First-principles data

HSE06-D3(BJ)//r2SCAN+rVV10 predicts that the etch step *Ga + *AsH + HF(g) + H2O(g) → *Ga-F + *AsH-H + H2O(g) (HF splitting its H-F bond over Ga and AsH, with H2O as the proton's relay) on GaAs(100)-(2×2), ending in As dimers with one H each (1.28 nm² cell) (remark: not checked against measurements) has a coadsorption energy of the two molecules before reaction (negative = bound) of -0.88 eV, a net reaction energy including product desorption, relative to the separated reactants of 0.08 eV, a reaction energy with products still adsorbed, relative to the separated reactants of -0.15 eV and an energy of the desorbed gaseous product relative to its adsorbed state of 0.23 eV.
HSE06-D3(BJ)//r2SCAN+rVV10 predicts that the etch step *GaF + *N + HF(g) + HF(g) → *GaF-F + *N-H + HF(g) (HF splitting its H-F bond over GaF and N, with a second HF as the proton's relay) on GaN(10-10) with each surface Ga terminated by one F and each surface N by one H (0.99 nm² cell) (remark: not checked against measurements) has a coadsorption energy E_coads of both reactant molecules (negative = bound) of -0.96 eV, an energy of the separated products relative to the separated reactants of 0.41 eV, a relative energy of the adsorbed product state (separated reactants = 0) of 0.20 eV and an energy required to desorb the volatile reaction product of 0.22 eV.
HSE06-D3(BJ)//r2SCAN+rVV10 predicts that the etch step (*Ge)(*Si)GeF2 + HF(g) + H2O(g) → (*Si)GeF3 + *GeH + H2O(g) (HF breaking the Ge-Ge back bond, with H2O as the proton's relay; once the site has reacted with 1 HF) on Si0.5Ge0.5(100)-2×1 with one H saturating the dangling bond of each dimer atom (at the Ge that starts bonded to F at 1.75, F at 1.77, Si at 2.39 and Ge at 2.42 Å, whose 2.42 Å bond breaks, 1.22 nm² cell) (remark: not checked against measurements; one random arrangement of the alloy) has a coadsorption energy E_coads of both reactant molecules (negative = bound) of -0.87 eV, an energy of the separated products relative to the separated reactants of 0.13 eV, a relative energy of the adsorbed product state (separated reactants = 0) of -0.20 eV and an energy required to desorb the volatile reaction product of 0.33 eV.
rev-vdW-DF2//r2SCAN+rVV10 gives the reaction N-GaEt2* + NH3 + NH3 → N-GaEt(NH2)* + C2H6 + NH3 (co-reactant's ligand exchange; following N-H* + GaEt3 → N-GaEt2* + C2H6; the grafted Ga is bonded to one N and one NH2 of the surface) on β-Si3N4(0001) terminated with 6.0 NH2 and 6.0 NH groups per nm² (1.50 nm² cell) (remark: not checked against measurements) a coadsorption energy of the two molecules before reaction (negative when bound) of -0.77 eV, a reaction energy ΔE at the best site sampled, with reactants and products at infinite separation of -0.78 eV and a relative energy of the adsorbed product state before desorption (separated reactants = 0) of -0.91 eV.
HSE06-D3(BJ)//r2SCAN+rVV10 with a CCSD(T) cluster correction predicts that the etch step (*O)3Si(NH2) + HF(g) + H2O(g) → (*O)2SiF(NH2) + *OH + H2O(g) (HF breaking the Si-O back bond, with H2O as the proton's relay) on α-cristobalite SiO2(101) with 4.9 NH2 per nm² (1.63 nm² cell) (remark: not checked against measurements; the surface is metastable, as it has a lower form) has a coadsorption energy E_coads of both reactant molecules (negative = bound) of -1.15 eV, an energy of the separated products relative to the separated reactants of 0.54 eV and a relative energy of the adsorbed product state (separated reactants = 0) of -0.05 eV.
RPBE//r2SCAN+rVV10 predicts that the etch step (*C)2(*CH)CH + HF(g) + HF(g) → (*C)2(*CH)CF + HF(g) + H2(g) (HF replacing H, with a second HF as the proton's relay) on diamond(100)-(2×1), with one H on each dimer atom (1.01 nm² cell) (remark: not checked against measurements) has a coadsorption energy E_coads of both reactant molecules (negative = bound) of -0.13 eV, an energy of the separated products relative to the separated reactants of 0.82 eV, a relative energy of the adsorbed product state (separated reactants = 0) of 0.70 eV and an energy cost of releasing both volatile products from the surface into the gas phase of 0.12 eV.
RPBE//r2SCAN+rVV10 gives the etch step (*N)(*O)2Si(NH2) + HF(g) + H2O(g) → (*O)2SiF(NH2) + *NH + H2O(g) (HF breaking the Si-N back bond, with H2O as the proton's relay) on Si2N2O (amorphous, surface groups per nm²: 1.7 NH2, 3.4 OH, 3.4 NH) (at the Si that starts bonded to O at 1.63, O at 1.64, N at 1.71 and N at 1.72 Å, whose 1.72 Å bond breaks, 1.18 nm² cell) (remark: not checked against measurements; one patch of a glass that a learned potential made; one site of one small amorphous model; the surface is metastable, as it has a lower form) a coadsorption energy E_coads of both reactant molecules (negative = bound) of -0.90 eV.
rev-vdW-DF2//r2SCAN+rVV10 predicts that the etch step (*Ge)3GeBr + H2O(g) + H2O(g) → (*Ge)3Ge(OH) + HBr(g) + H2O(g) (H2O replacing Br, with a second H2O as the proton's relay) on Ge(111) with one Br on each top Ge atom (1.25 nm² cell) (remark: not checked against measurements) has a coadsorption energy of the two molecules before reaction (negative = bound) of -0.47 eV, a net reaction energy including product desorption, relative to the separated reactants of 0.66 eV, a reaction energy with products still adsorbed, relative to the separated reactants of -0.07 eV and a total desorption energy of both volatile products of 0.73 eV.
HSE06-D3(BJ)//r2SCAN+rVV10 predicts that the etch step *TiF + *O + HF(g) + HF(g) → *TiF-F + *O-H + HF(g) (HF splitting its H-F bond over TiF and O, with a second HF as the proton's relay) on (001) face of fluorinated anatase TiO2 with a terminal F coverage of 4.7 per nm² (1.28 nm² cell) (remark: not checked against measurements) has a coadsorption energy of the two molecules before reaction (negative = bound) of -1.11 eV, a net reaction energy including product desorption, relative to the separated reactants of -0.79 eV, a reaction energy with products still adsorbed, relative to the separated reactants of -1.06 eV and an energy of the desorbed gaseous product relative to its adsorbed state of 0.27 eV.